PtGeTe (Pca2_1, #29), neutral missing Te atom, 24-site supercell, all Δμ = 0 relative to the elemental phases / AM05 (remark: doubtful: it includes the strain energy of another functional's geometry) / formation energy: 2.3 eV
Ru2PtAl3 (Cmmm, #65), (010) surface plane, d_slab = 12.6 Å / optPBE-vdW (remark: doubtful: it includes the strain energy of another functional's geometry) / surface energy: 2.3 J m⁻²
AgAs2 (P2_1/c, #14), (100) surface plane, d_slab = 11.7 Å / r²SCAN (remark: doubtful: it includes the strain energy of another functional's geometry) / surface energy: 0.3 J m⁻²
Nb5Ru6Pt (Immm, #71) / r²SCAN / average volume per atom: 16 Å³ per atom